Simulation summary

crystal & case & method & remark & mean Born effective charge Z*$_{aa}$ of O [e] & site-averaged b-axis Born effective charge of oxygen [e] & Born effective charge along c averaged over all O ions [e] \\
\hline
Y-doped rutile TiO$_{2}$ with 2 Y replacing Ti and 1 O vacancy per 8 formula units & film orientation: (101), in-plane lattice: clamped to SnO$_{2}$, space group: P1, configuration: lowest in energy found, axes: ideal rutile cell & PBEsol on r2SCAN+rVV10 geometries & not checked against measurements & -2.60 & -2.60 & -3.00 \\
rutile TiO2 with 2 Sc for Ti and 1 O vacancy in 8 formula units & lowest arrangement found, (110) film at 0% biaxial strain, space group Imm2, the ideal rutile cell's axes a ≤ b & PBEsol on r2SCAN+rVV10 geometries & not checked against measurements; for one orientation of the dopants & -2.70 & -2.70 & -3.12 \\